Simulation summary

formula, case, theory, remark, Ir-C distance in the transition state (breaking bond) [Å], magnitude of the transition state's imaginary frequency (rigid slab) [cm-1], net Bader charge on the adsorbate in the transition state [e], zero-point correction to the forward barrier [eV]
the reaction Ir(CH2CHCHCH2)(Cp)* → Ir(CH2CHCHCH2)* + (Cp)* on Ir(211) precovered with 1.6 (Cp) per nm², 1.82 nm² cell, rev-vdW-DF2, "the barrier may be too high, as the path starts above the reactants' lowest state; DFT didn't follow the whole path", 2.12, 70, -0.36, -0.12